Computed values

Task: estimate the r²SCAN+rVV10 result for Al4SnC4 in P6_3mc.
Answer: net magnetic moment μ 0.0 μB/atom

Task: estimate the DFT (r2SCAN) result for LiCo2Ni5 in Fmm2.
Answer: enthalpy of formation 0.0 eV/atom

Task: estimate the r²SCAN (on a learned potential's structures, which DFT didn't relax again where its forces were small, with any size correction from that potential's own relaxations) result for scheelite lutetium orthovanadate.
Answer: interstitial Cu migration barrier along the lowest-energy path 1.353 eV

Task: estimate the DFT (r2SCAN) result for ordered Ta2.5Nb2.5Mo in C2/m (remark: 69% if the elements aren't told apart).
Answer: Wulff area fraction of the main facet family 24 %